Compound; Symmetry; Method; Result
AuSbS2; C2/c; r2SCAN+rVV10; "electron effective mass in a direction tilted 20 degrees from the c axis 0.20 m0; electron effective mass me* along the b direction 1.3 m0; me* (20° from a*) 1.3 m0"
RbSr2CoO4; No. 63; r2SCAN+U; "electron m* (∥ c) 22 m0; electron effective mass along a 31 m0"